[RPBE-D3//r2SCAN+rVV10] HCl adsorbed on Si(111)-(1×1)-Cl with monolayer Cl termination of the top Si atoms, not dissociated, surface concentration 0.87E14 cm-2 (remark: not checked against measurements): energy of adsorption, negative when adsorption is favorable = -0.15 eV
[HISS] C dangling bond back-bonded to three Si atoms near the SiO2/4H-SiC(1-100) interface, 1.4 Å on the 4H-SiC side of interface 2 (remark: one site in one model; shallow levels aren't counted): equilibrium charge state for EF = E_VBM of 4H-SiC = 0.00 e, thermodynamically stable charge state with the Fermi level at the 4H-SiC CBM = -1 e
[r2SCAN+rVV10] Ru(0001) (clean surface), reaction Ru(tmm)(CO)3 → C7H5O3Ru* + H* (by C-H scission; Ru(tmm)(CO)3 = tricarbonyl(trimethylenemethane)ruthenium) at a full inhibitor layer of 1,2,4-triazole (bound by triazole → C2H3N3*; 3.8 per nm²), less one molecule per cell,, surface cell area 1.57 nm² (remark: not checked against measurements; the inhibitors move aside, over an unknown barrier; the top may be a constrained point on the way into the layer): apparent activation energy relative to the separated reactants = -1.01 eV, ETS(inhibited) − ETS(uninhibited), each at its best site = 2.62 eV
[r2SCAN+rVV10] periodic stack of TiO2 and GeO2 (001) layers sharing one rutile lattice, 1 and 3 cation planes in turn, stress-free, space group Cmmm (remark: not checked against measurements): mean bond distance around Ti = 1.940 angstrom, min. Ti bond length = 1.933 angstrom, effective co-ordination number of titanium = 6, maximum Ti displacement from the ideal position = 0.00 angstrom, mean bond distance around Ge = 1.894 angstrom, min. Ge bond length = 1.881 angstrom
[r2SCAN-D4//ωB97X-D3(BJ)] gaseous GaMe2(PH3), name: dimethyl(phosphine)gallium (remark: not checked against measurements): vertical IP = 6.20 eV, IP_ad = 5.34 eV, vertical first electron affinity = 0.25 eV, adiabatic electron affinity Eea = 0.68 eV, first VDE of the corresponding monoanion = 1.19 eV
[optB88-vdW//rev-vdW-DF2] SiHCl_ad → SiH_ad + Cl_ad on TiSi2(021) (C49 phase, Si termination, axes b > c > a) (remark: the same calculation in rev-vdW-DF2 missed its lab check): activation energy from the adsorbed reactant = 0.28 eV
[harmonic transition-state theory on optB88-vdW//rev-vdW-DF2] RuCl2* + H* -> RuCl* + HCl* step on the Ru/Si-terminated CsCl-type RuSi(110) slab (remark: the same calculation in rev-vdW-DF2 missed its lab check on barriers): base-10 logarithm of the per-site forward rate constant in s⁻¹ at 200 °C and unit coverages = -2.4, base-10 logarithm of the per-site forward rate constant in s⁻¹ at 300 °C and unit coverages = 0.3, base-10 logarithm of the per-site forward rate constant in s⁻¹ at 400 °C and unit coverages = 2.3, lg(k_rev/s⁻¹) at 300 °C, site-normalised, unit coverages = 9.9
[r2SCAN + SOC] ScRe2 intermetallic (P63/mmc), after r2SCAN structural relaxation: a-axis ρ₀λ figure of merit in the constant-mean-free-path approximation = 14.9 ×10⁻¹⁶ Ω m², resistivity–mean free path product for transport along c, constant-λ approximation = 12.9 ×10⁻¹⁶ Ω m², ρ×λ figure of merit (constant mean free path, from the isotropic average of the conductivity tensor) = 14.2 ×10⁻¹⁶ Ω m²
[a collision-limit estimate on PBE0-D3(BJ)] gas-phase reaction ZrEt(OMe)3 → ZrEt(OMe)2 + OMe (remark: not checked against measurements): upper-bound log10 k(p→∞) at 200 °C, with k in s⁻¹ = -32.7, upper-bound log10 k(p→∞) at 300 °C, with k in s⁻¹ = -23.7, upper-bound log10 k(p→∞) at 400 °C, with k in s⁻¹ = -17.3
[DFT (LDA)] vacancy-compensated Be-substituted B1-GaN (dopant cation fraction 6.25%, 2.08% of N sites empty), fully relaxed, single Ga45Be3N47 SQS (remark: the same calculation in r2SCAN+rVV10 missed its lab check): energy relative to the wurtzite phase = 805.8 meV per formula unit
[RPBE//r2SCAN+rVV10] clean (111) surface of germanium in its 2×2 adatom reconstruction, neutral As atom on Ge's site, 1.66 nm² supercell (remark: r2SCAN+rVV10 missed its lab check; its electronic state is in doubt): segregation energy from the sixth atomic layer to the top atomic layer (a site that bears an adatom) (negative if favourable) = -0.58 eV
[DFT (r2SCAN)] planar-constrained hexagonal h-Ga0.75Sc0.25N with 4.17% of the cations replaced by La, fully relaxed, single Ga34Sc12La2N48 SQS (remark: not checked against measurements): energy relative to the wurtzite phase = 276.7 meV per formula unit
[DFT (r2SCAN)] amorphous In-Ga-Zn-O (In:Ga:Zn = 5:1:6), In atom (bonded to 5 O; 3.79 Å from the defect) at an O vacancy (charge 0; the missing O was bonded to 2 In and 2 Zn; nearest metals In at 1.4 Å, Zn at 2.2 Å, Zn at 2.6 Å, Zn at 2.6 Å and In at 2.7 Å) (remark: such values missed their lab check, which had only other elements; a learned potential made the glass): ¹¹⁵In NMR quadrupolar coupling parameter C_Q = 199 MHz, EFG tensor asymmetry = 0.36
[RPBE//r2SCAN+rVV10] adatom on Co(0001), reaction Co(acac)2* → Co(acac)2(g) at the added Co atom (originally bonded to 3 Co), 1.31 nm² supercell (remark: not checked against measurements; a state may be metastable; another spin state is close in energy; crowded by its periodic images): energy required for desorption of the etch product = -1.31 eV
[PBEsol + Boltzmann transport with a constant relaxation time] NaAg2 intermetallic (Fd-3m), after r2SCAN structural relaxation (remark: the same calculation in r2SCAN missed its lab check on Hall coefficients for a constant mean free path): ordinary RH at 295 K (low-field limit, negative if electron-like) = -1.23 ×10⁻¹⁰ m³/C
[r2SCAN ΔSCF] amorphous In-Ga-O with In:Ga = 1:2, Ga atom (neighbours O at 1.90, 1.91, 1.98, 2.00, 2.14 and 2.33 Å; nearest metal Ga at 2.99 Å), no defects, quench #2 (remark: not checked against measurements; a learned potential made the glass): Ga 2p chemical shift in binding energy, referenced to the average of all Ga sites in the defect-free film = -0.12 eV
[r2SCAN ΔSCF on r2SCAN+rVV10 geometries] amorphous HfO2 surface at a coverage of 6.7 OH per nm², C atom (in CH2O; bonded to 2 H and O, and to O of the surface) of reacted HCHO (turned into CH3O2 (with OH from the slab, on Hf)), θ = 0.84 nm⁻² (remark: its lab check passed, but had no case like this; one small patch, and a learned potential made the glass; other products may be lower): BE(C 1s) relative to E_vac of the surface prior to adsorption (single-line experimental calibration) = 291.93 eV
[PBE0-D3(BJ)//ωB97X-D3(BJ)] gas-phase dissociative ionization e⁻ + iPr-fmd → (CH3)2CHNCH⁺ + NiPr + 2 e⁻, parent molecule: the neutral radical of the N,N'-diisopropylformamidinato ligand (remark: not checked against measurements): thermochemical threshold at 0 K = 9.81 eV
[rev-vdW-DF2] the reaction Al(N(CH3)2)(MeCp)* → Al(MeCp)* + N(CH3)2* on Al/Sc-terminated Al3Sc(111) (remark: this method missed its lab check): activation energy from the adsorbed reactant = 0.68 eV
[HSE06 ΔSCF on r2SCAN+rVV10 geometries] α-cristobalite SiO2 (101) with silanol number αOH = 4.9 nm⁻² (single silanols), O atom (in C3H9AlNO; bonded to C and Al; accepting an H bond from O) of the adsorbed product of the step O-AlMe(OiPr)* + NH3 → O-Al(NH2)(OiPr)* + CH4 (earlier: AlMe2(OiPr) monomer binds at O-H and loses Me as CH4), θ = 0.61 nm⁻² (remark: not checked against measurements; the product may have lower forms): O 1s binding energy shift relative to O bonded to C and Al in gas-phase AlMe2(OiPr) = 0.13 eV
[r2SCAN+rVV10//rev-vdW-DF2] reaction Al(EtCp)Cl2* → AlCl2* + (EtCp)* on Al/Co-terminated CoAl(110) (remark: the same calculation in rev-vdW-DF2 missed its lab check; the energy of spin polarization is rev-vdW-DF2's; the program warned about an electronic state; the slab's lower magnetic state isn't used): activation energy from the adsorbed reactant = 0.69 eV, transition-state energy relative to the gas-phase reactant = -2.99 eV
[r2SCAN+rVV10 with HSE06 band edges] ZnTe (F-43m), interstitial Mo, in the growth that favours it most, with chemical potentials relative to the elements of 0 eV for Mo (remark: a lower state may be missing; not checked against measurements): energy of formation for net charge +2 with the electron chemical potential at the VBM = 2.07 eV, energy of formation for net charge +1 with the electron chemical potential at the VBM = 2.78 eV, energy of formation for net charge 0 with the electron chemical potential at the VBM = 4.09 eV, energy of formation for net charge -1 with the electron chemical potential at the VBM = 6.72 eV, energy of formation for net charge -2 with the electron chemical potential at the VBM = 9.04 eV, energy of formation for net charge -3 with the electron chemical potential at the VBM = 11.71 eV
[a mean-field microkinetic model on r2SCAN+rVV10//rev-vdW-DF2 (worse than guessing on published processes)] thermal ALD of RhSi on Si-terminated MnP-type RhSi(011) (b < a < c) using Rh(CH2CHCH2)3 followed by SiCl4 and then H2, doses: 10 Pa for 2 s then 100 Pa for 10 s then 100 Pa for 10 s, with 5 s purges (remark: this model missed its lab check; growth from the precursor alone may be false; the precursor already loosens a ligand as it lands; the model has no sink for the precursor's carbon, so any that stays limits growth; unlimited, CVD-like growth from an endless supply of gas, off the film's composition, with solid C favoured): net Rh GPC at 400 °C = 4.0 atoms/nm², net Si GPC at 400 °C = 0.29 atoms/nm²
[ωB97M-V/SMD//B3LYP-D4 with no outer waters] aqueous [RuO2F2(H2O)], trigonal bipyramidal, triplet: HOMO energy level (E_HOMO) = -10.644 eV, LUMO energy level (E_LUMO, potentially a diffuse state) = -2.244 eV, continuum solvation free energy ΔG_solv = -98.4 kJ/mol, dipole moment = 9.46 D
[LAK on r2SCAN geometries] amorphous In-Ga-Zn-O (In:Ga:Zn = 3:2:1), O atom (bonded to 1 In and 2 Ga; 3.06 Å from the defect) at an O vacancy holding two H (charge +2; as one H on metal and a hydroxyl; the missing O was bonded to 2 In, 1 Ga and 1 Zn; nearest metals Ga at 1.9 Å, Zn at 2.4 Å, In at 2.7 Å, In at 3.0 Å and In at 3.7 Å) (remark: such values missed their lab check; a learned potential made the glass; the sign means little, as η is near 1): ¹⁷O NMR quadrupolar coupling parameter C_Q = 4.46 MHz
[PBEsol ΔSCF on r2SCAN+rVV10 geometries] clean NiSi(010) (Pnma setting, b the shortest axis), C atom (in C2H3O; bonded to O and C, and to Si and Ni of the surface) of reacted acetic acid (split into C2H3O (on Ni and Si) and OH (on Si)), θ = 0.89 nm⁻² (remark: its lab check passed, but had no case like this; the thin slab distorts; the surface is metastable, as it has a lower form; other products may be lower): Fermi-referenced C 1s XPS binding energy calibrated to a single measured peak = 284.58 eV
[ωB97X-D3(BJ)] gaseous Rh(HCOO)(PF3)2: dipole moment = 0.22 D
[DD-RSH-CAM] InAl7N8 (indium aluminum nitride) (Cm), magnesium-on-aluminum substitution (Mg_{Al}), ordered alloy, Wyckoff position 2a, coordinated by 4 N at an average distance of 1.91 Å (remark: this method missed its lab check): (0/−1) charge transition level above the VBM = 1.12 eV, (0/−1) charge transition level below the CBM = 4.10 eV
[transition-state theory on rev-vdW-DF2//r2SCAN+rVV10] Mo(110) (clean surface), reaction MoO2Cl2 → MoO2Cl* + Cl* at a full inhibitor layer of CF3COOH (bound by CF3COOH → C2OF3* + O* + ½ H2; 3.9 per nm²), less one molecule per cell,, 1.54 nm² supercell, gas pressure 10 Pa (remark: not checked against measurements; no saddle was found; the products lie above the transition state; with estimated vibrations): log10(r_fwd / s⁻¹) per site at 400 °C, reverse reaction neglected = 4.2
[CCSD(T)//ωB97X-D3(BJ)] the gas-phase dissociative ionization e⁻ + TaOCl3 → TaOCl2 + Cl⁺ + 2 e⁻ (remark: not checked against measurements): thermochemical threshold at 0 K = 17.73 eV
[HSE06 ΔSCF] amorphous SiO2 with an amorphous Al2O3 overlayer, O atom (bonded to 3 Al at 1.73 to 1.88 Å; 3.7 Å from the defect's centre; 5.4 Å into the amorphous Al2O3 from the interface) at an O vacancy (charge 0; 4.4 Å into the amorphous Al2O3 from the interface) in a stack (remark: atoms' shifts narrowly missed their lab check; one small model of the interface; includes a wider rearrangement of the stack; atoms move off their sites): O 1s binding energy shift with respect to the same atom without the defect = 0.78 eV
[RPBE//rev-vdW-DF2] Al(N(CH3)2)2(CH3) adsorbed on Al-terminated Al3Ta(110) (remark: the same calculation in rev-vdW-DF2 missed its lab check): Ead (negative = bound) = -1.32 eV, energy of formation from Al(s), CH4(g), NH3(g) and H2(g) = 3.60 eV